Compound  Space group  Case  Functional  Remark  Result
As4GaIn5Sb2  Pmm2  -  r2SCAN+D3(BJ)-ATM  -  calculated gap between filled and empty levels 0.000 eV
B4DyMo  Pbam  -  r2SCAN  -  density of states within about 0.4 eV of the Fermi level 0.289 states/eV per atom; spin polarisation near the Fermi level -65.26 %; largest spin moment on one atom 4.838 μB
Ag2F5H2  Immm  (010) face, thickness t = 7.2 Å  SevenNet-0 (machine-learned potential)  -  surface energy 0.10 J/m2
Ge2NSc2Y2  I4/mmm  neutral Y antisite on the Sc site, relative to the pure elements, supercell of 35 atoms  vdW-DF-cx  doubtful: it includes the strain energy of another functional's geometry  defect formation energy 0.74 eV
AlCuPt2  P4/mmm  Al-site As, sublattice concentration 1/8  r2SCAN+rVV10  -  substitution energy 2.80 eV
GeTe6Ti  C2/m  free-standing 2D crystal, 2-layer stack  HSEsol+SOC  -  ionization energy 4.93 eV
Mo2SiGe3  Cm  (010) surface, 4.9 Å film  PBEsol  -  surface energy 2.19 J/m2
Ni2Si2TaTi  Amm2  neutral Si monovacancy (14-fold site), relative to the pure elements, supercell of 24 atoms  rev-vdW-DF2  doubtful: it includes the strain energy of another functional's geometry  defect formation energy 1.97 eV